DFT results

Calculations on TiRuIrPt [Pmmm, #47] with TPSS yield a density of states within about 0.2 eV of the Fermi level of 0.775 states/eV per atom and a mean Fermi velocity of 4.369 10⁵ m/s.
Calculations on Sr3AsBr3 [Pm-3m, #221] with PET-MAD-S 1.6 (machine-learned potential) yield a volume of 35 Å³/atom.
Calculations on In2Si2TeS5 [Cm, #8] with rVV10 yield a calculated band gap of 0.7 eV.
Calculations on A-type La2O3 (under uniaxial strain of -1.5% in the [1-100] direction) with WC yield an energy relative to the unstrained cell of 1.326 meV/atom and a uniaxial stress, positive in tension of -1.760 GPa.
With PBEsol, we obtain for Li2SiSe3 [Cc, #9] (remark: doubtful) a mean electron mass of 0.37 m_e.
With HISS, we obtain for TiPd6In [P4/mmm] a calculated band gap of 0.0 eV.
Calculations on Rb3TlSi2Se6 [P1] with PBEsol yield a shear modulus (Hill average) of 5.99 GPa, a Young's modulus (Hill average) of 15.64 GPa, a highest zone-centre vibration of the computed cell of 458.5 cm⁻¹, an energy of mixing from Tl2SiSe3 and Rb2SiSe3 in the P-1 structure of -4.764 meV/atom, a Poisson's ratio (Hill average) of 0.306 and a longitudinal speed of sound in a polycrystal of 2.233 km/s.
Calculations on BeMgZn2Te4 [P-42m, #111] with HSE06 yield a calculated band gap of 2.6 eV.
Calculations on MnAgZnIn [P4mm, #99] with HSE06 yield a calculated band gap of 0.0 eV.
Calculations on Y2BiO2 [I4/mmm, #139] with HISS yield a calculated band gap of 0.0 eV. Measurements on it find a band gap of 0 eV (a metal, no gap).
With GFN1-xTB (tight binding), we obtain for GeSi3 [I-42d] a lowest optical phonon at the zone centre (negative if imaginary) of 94.21 cm⁻¹.
Calculations on Ta2AgCl12 [P-1, #2] with r2SCAN+D3(BJ) yield an energy of formation of -1.4 eV/atom.